{"compound": "CsSn4S8", "space_group": "R-3m", "method": "r²SCAN", "total magnetic moment per atom [Bohr magnetons per atom]": 0.0}
{"compound": "CaZrN2", "space_group": "R-3m", "method": "r²SCAN", "total magnetic moment per atom [Bohr magnetons per atom]": 0.0}